Relaxed structures from a DFT study of the aqueous oxidation of the Zn-Te bond of Zn(OH)(H2O)2-TeH (a cluster model of ZnTe) by Br2; 3 further explicit waters, multistep oxidation

They can include metastable forms and fragments. Learned potentials proposed many of the starting structures.

The reactants' complex (2 Br, 12 H, 6 O, 1 Te and 1 Zn atoms, singlet), relaxed in B3LYP-D4 in a continuum of water:
22
pbc="F F F"
O -1.589 -1.33 0.992
Zn 0.341 -1.398 0.968
O 0.64 -1.534 -1.078
O 1.045 0.598 1.216
Te 2 -2.829 2.344
Br 5.144 1.387 -1.479
Br 3.182 1.025 -0.188
O -2.392 0.665 -0.422
O -0.575 0.405 -2.411
O -0.661 2.46 0.573
H -1.927 -1.313 1.899
H 0.229 -0.805 -1.633
H 1.562 -1.621 -1.363
H 0.396 1.34 0.973
H 1.305 0.756 2.14
H 0.829 -3.925 2.798
H -3.357 0.705 -0.481
H -2.151 -0.139 0.166
H -1.342 0.531 -1.795
H -0.961 0.096 -3.245
H -1.391 1.915 0.178
H -0.327 3.011 -0.152

The products' complex (2 Br, 12 H, 6 O, 1 Te and 1 Zn atoms, singlet), relaxed in B3LYP-D4 in a continuum of water:
22
pbc="F F F"
O -1.352 1.017 -0.77
Zn -0.39 0.471 0.872
O 1.531 0.704 0.111
O -0.554 -1.535 0.929
Te -1.376 3.249 -1.331
Br -0.708 1.546 2.961
Br -1.451 6.013 -1.594
O 0.373 -2.536 -1.378
O 0.61 0.023 -2.351
O 0.732 -2.567 3.056
H -2.26 0.68 -0.818
H 1.461 0.534 -0.863
H 1.873 1.608 0.199
H -0.19 -1.967 0.105
H -0.088 -1.943 1.707
H -1.683 3.5 0.282
H 1.249 -2.939 -1.283
H 0.531 -1.688 -1.858
H 0.747 0.401 -3.232
H -0.234 0.406 -2
H 0.166 -3.129 3.609
H 1.012 -1.848 3.646

An intermediate (2 Br, 12 H, 6 O, 1 Te and 1 Zn atoms, singlet), relaxed in B3LYP-D4 in a continuum of water:
22
pbc="F F F"
O 0.296 0.411 -1.549
Zn 1.026 0.671 0.328
O 0.941 -0.985 1.288
O -0.327 2.056 0.99
Te 3.387 1.927 -0.054
Br 2.817 0.574 -3.659
Br 4.829 -0.098 0.59
O -1.537 -1.698 1.041
O -1.283 -1.72 -1.663
O -2.606 0.78 1.312
H -1.768 -2.464 1.587
H -0.56 -1.481 1.228
H 1.257 -0.88 2.198
H -1.227 1.623 1.134
H -0.083 2.47 1.834
H 3.275 1.413 -1.717
H 0.99 0.376 -2.25
H -1.482 -1.811 -0.696
H -0.285 -0.4 -1.658
H -2.135 -1.527 -2.084
H -2.317 -0.166 1.231
H -3.208 0.93 0.567

An intermediate (2 Br, 12 H, 6 O, 1 Te and 1 Zn atoms, singlet), relaxed in B3LYP-D4 in a continuum of water:
22
pbc="F F F"
O -0.011 0.629 -1.869
Zn 1.086 0.382 -0.172
O 1.16 -1.487 0.242
O -0.019 1.473 1.153
Te 3.336 1.803 -0.534
Br 3.04 2.81 2.06
Br 3.27 0.997 -3.205
O -1.327 -2.122 0.57
O -1.933 -1.163 -1.9
O -1.732 -0.121 2.363
H -0.324 -1.963 0.483
H -1.444 -3.059 0.786
H 1.711 -1.65 1.022
H -0.677 0.913 1.671
H 0.55 1.93 1.799
H 2.508 3.156 -1.031
H 0.534 0.558 -2.671
H -1.819 -1.574 -1.003
H -0.755 -0.047 -1.952
H -2.813 -0.757 -1.889
H -1.696 -0.908 1.76
H -2.646 0.2 2.315

An intermediate (2 Br, 12 H, 6 O, 1 Te and 1 Zn atoms, singlet), relaxed in B3LYP-D4 in a continuum of water:
22
pbc="F F F"
O -1.491 -1.105 1.31
Zn 0.371 -0.879 0.917
O 0.696 -1.207 -1.076
O 0.86 1.1 1.051
Te 2.272 -2.168 2.309
Br 6.612 0.284 -0.417
Br 4.283 -1.041 1.046
O -2.725 0.499 -0.301
O -1.265 -0.148 -2.488
O -1.178 2.617 0.368
H -1.757 -2.032 1.228
H -0.01 -0.785 -1.659
H 1.551 -0.891 -1.408
H 0.105 1.722 0.806
H 1.174 1.377 1.927
H 2.242 -3.491 1.296
H -2.327 -0.177 0.35
H -3.688 0.453 -0.21
H -1.887 0.134 -1.768
H -1.008 0.671 -2.939
H -1.836 1.929 0.087
H -0.995 3.138 -0.429
